At the MACE-MPA-0 (machine-learned potential) level, Pd4Pt4SiGe3 (I4mm) shows a formation energy of -0.49 eV per atom.